* AlN(0001) with a 3:4 ratio of adsorbed F to top-layer Al, surface Al atom (bonded to 3 N, and to S of the adsorbate; 1.8 Å below the adsorbate-free surface's top heavy atom) beside intact adsorbed EtSH, 1.00 nm⁻² coverage: HSE06 ΔSCF on r2SCAN+rVV10 geometries (remark: its lab check passed, but had no case like this; the slab has an unscreened polarization field; the slab's own field lowers the top's lines by roughly 0.55 eV against the substrate's; its calibration, in a metal, may not carry over; a bond of the surface opens) Al 2p3/2 binding energy (referenced to the vacuum level of the adsorbate-free surface, calibrated to one measured line) 80.10 eV